Computed values

According to LDA, Zn6S5Se (space group P1) has a calculated widest gap in the density of states around EF of 1.515 eV and a calculated occupied-unoccupied gap of 1.515 eV.
According to PBE, Al1 As3 Ba3 (space group Cmce) has a calculated widest gap in the density of states around EF of 0.590 eV and a calculated occupied-unoccupied gap of 0.590 eV.